DFT results

Crystal  Symmetry  Theory  Magnetic moment [μB/atom]
CaAg2O4  I41/a  DFT-r2SCAN  0.00